Crystal & Case & Theory & Remark & Binding energy (positive if bound) relative to interstitial H 7.3 Å into the bixbyite In2O3 (Fermi level at the VBM of bixbyite In2O3) [eV] & Binding energy (positive if bound) relative to interstitial H 7.3 Å into the bixbyite In2O3 (Fermi level at mid-gap of bixbyite In2O3) [eV] \\
\hline
C on O's site with added H near the interface of amorphous Al2O3 on bixbyite In2O3(001) & 2.5 Å into the bixbyite In2O3 from interface 1 & HSE06 & one site in one model; the defect moves or rebonds away from this site; an unsure charge correction; the passivant doesn't stay bonded at the defect; includes a wider rearrangement of the stack; its depth differs with its charge; not checked against measurements & 0.97 & 0.97 \\